(11-20)-oriented LaMgCuP$_{2}$ surface (space group #156), terminated by LaMgCuP$_{2}$ over LaMgCuP$_{2}$, from the bulk band edges by r2SCAN -> ionization potential 3.75 eV
BaYCuTe2Se (space group Cmcm), N on Te's site by r²SCAN+rVV10 with HSE06 band edges (remark: further charges may be stable) -> emission width at 300 K (electron capture at charge 0) 0.32 eV
MgO (space group Fm-3m), Na on Mg's site by HSE06 (remark: shallow levels aren't counted) -> highest stable charge 0 e, lowest stable charge -1 e
YMnSi (space group #129), v$_\text{Mn}$ (q = 0) defect, Mn-rich by r2SCAN -> defect formation energy 1.75 eV
MgZnTeSe (space group #160), N$_\text{Te}$ defect by HSE06 -> transition level above valence band (0/-1) 0.11 eV, transition level below conduction band (0/-1) 2.43 eV
CaGa$_{2}$O$_{4}$ (space group #33), v$_\text{O}$ defect, site 4a at 0.09 0.13 0.52 by DD-RSH-CAM (remark: further charges may be stable) -> transition level above valence band (+2/0) 4.45 eV, transition level below conduction band (+2/0) 2.29 eV
(0001)-oriented Gd2Co7-type La$_{2}$Ni$_{7}$ surface, terminated by La over 3 Ni by r2SCAN -> work function 2.23 eV
MgO$_{2}$ (space group #205), S$_\text{O}$ defect by r²SCAN with HSE06 band edges (remark: further charges may be stable) -> unpaired electrons (charge +1) 1, unpaired electrons (charge 0) 0.00
α-quartz SiO$_{2}$ (space group #154), B$_\text{Si}$–Zr$_\text{Si}$ center by PBE0 (remark: the host may rearrange around B_Si–Zr_Si(+1)) -> binding energy (positive if they attract) (B_Si(+1) + Zr_Si(0) → B_Si–Zr_Si(+1)) 0.59 eV
Er$_{5}$Tl$_{3}$ (space group #193), interchange of one Er atom and one Tl atom, charge: 0 by r2SCAN -> energy to exchange two nearby atoms 2.10 eV
(10-10)-oriented MnNb$_{3}$Se$_{6}$ surface (space group #182), terminated by half a layer of Nb$_{2}$Se$_{4}$ over MnNb$_{2}$Se$_{4}$ by r2SCAN -> outer atoms move out from slab middle (Se) 0.03 Å, outer atoms move out from slab middle (Nb) -0.41 Å
Ca4Ta2O9 (space group P21/c), interstitial H by HSE06 -> transition level above valence band (+1/-1) 4.37 eV, transition level below conduction band (+1/-1) 1.21 eV